Simulation summary

Within r²SCAN, Zr3B4 [Immm] (on the lattice of Ti3B4) is found to have an electron-phonon coupling constant λ of 0.346 and an electrons' mean free path at 300 K of 9.977 nm.